r²SCAN+rVV10 predicts that NaLu2TaO6 (space group No. 146) has a density of 8.49 g/cm^3, a decomposition energy (negative if stable) of 60 meV/atom and an E_coh of 6.94 eV atom⁻¹.
r²SCAN+U gives Cs4Mn3Br12 (space group No. 229) a density of 4.33 g/cm^3, a decomposition energy (negative if stable) of 29 meV/atom and a Fermi-level density of states of 0.14 per eV per atom.
DFT (r2SCAN) predicts that LiScS2 (space group No. 166) has an ε∞ (r2SCAN) of 6.15.
r²SCAN+rVV10 predicts that NiBi2 (space group No. 225) has a density of 11.10 g/cm^3, a decomposition energy (negative if stable) of 89 meV/atom, an E_coh of 3.25 eV atom⁻¹ and a Fermi-level density of states of 0.38 per eV per atom.
hybrid DFT (HSE06) predicts that Li3PO2F4 (space group P-421m) has a theoretical energy gap of 8.0 eV.
r²SCAN+rVV10 gives SrMn2As2 (space group No. 164) a density of 5.04 g/cm^3, a decomposition energy (negative if stable) of -123 meV/atom and an E_coh of 3.92 eV atom⁻¹.
HSEsol gives KAg2SbS4 (space group No. 121) a theoretical direct band gap of 2.33 eV, a density of 4.23 g/cm^3 and a decomposition energy (negative if stable) of -4 meV/atom.
hybrid DFT (HSE06) gives Lu2BiO3F3 (space group No. 44) a theoretical energy gap of 5.1 eV.
r²SCAN+rVV10 predicts that Ca2MgN2 (space group I4/mmm) has a cell volume per atom of 17 Å3/atom.
r²SCAN+rVV10 gives TlTeOF5 (space group No. 8) a net spin moment of 0.0 μB/atom.
r²SCAN+rVV10 gives FeCrO2(OH)2 (space group No. 6) a cell volume per atom of 8 Å3/atom.
DFT (r2SCAN) predicts that RbCdICl2 (space group No. 127) has a net spin moment of 0.0 μB/atom.
r²SCAN+rVV10 gives Cs2NaSbF6 (space group No. 129) a density of 4.56 g/cm^3, a decomposition energy (negative if stable) of 47 meV/atom and an E_coh of 3.94 eV atom⁻¹.
DFT (r2SCAN) predicts that Eu2SiO4 (europium(II) orthosilicate) (space group No. 12) has a ΔHf of -3.2 eV atom⁻¹.
an independent-particle absorption spectrum (r²SCAN+rVV10, shifted to HSE06's gap) predicts that Li2MgSnSe4 (space group No. 7) (gap: HSE06, wavelength: 589, thickness: 500) has a theoretical absorption onset offset E_onset − Eg of 0.02 eV, a refractive index at 589 nm of 2.39 and a Δn(589 nm) of 0.020.
DFT (r2SCAN) gives NaClO2 (space group No. 15) a net spin moment of 0.0 μB/atom.
DFT (r2SCAN) gives natisite-type Na2TiGeO5 a bulk modulus B of 94 GPa.
DFT (r2SCAN) predicts that K2CrP2 (space group No. 72) has a maximum local moment m_max of 1.84 μB, a magnetization of 0.00 T and a min(E_non-FM) − EFM of -33.7 meV per magnetic atom.
r²SCAN+U predicts that CrOsF8 (space group C2/m) has a maximum local moment m_max of 2.21 μB, a magnetization of 0.00 T and a min(E_non-FM) − EFM of -37 meV per magnetic atom.
PET-MAD corrected by r²SCAN, by classical dynamics at 300 K predicts that TiVC2 (space group No. 166) (temperature: 3200) has a linear thermal expansion coefficient at 300 K from molecular dynamics with a DFT-corrected potential of 8.9 ppm/°C.
DFT (PBE) gives Rb2Gd3AsS4 (space group No. 194) a density of 5.01 g/cm^3, a decomposition energy (negative if stable) of 27 meV/atom and an E_coh of 4.56 eV atom⁻¹.
r²SCAN+rVV10 gives Hf3Zr2FeSb3 (space group No. 189) a net spin moment of 0.0 μB/atom.
DFT (PBE) predicts that BaCr2Cl6 (space group Cmcm) has a theoretical energy gap of 0.0 eV.
hybrid DFT (HSE06) gives Cs2FeH5 (space group No. 12) a theoretical direct band gap of 2.57 eV.